1. Sc2SbBi (R-3m): r2SCAN+SOC electronic density of states near the Fermi level (within about 0.4 eV) 0.192 states/eV per atom
2. NaCd4As3 (R-3m), Ga substituting for Cd (4-fold site), 1 in 16: DFT-r2SCAN electronic density of states near the Fermi level (within about 0.4 eV) 0.089 states/eV per atom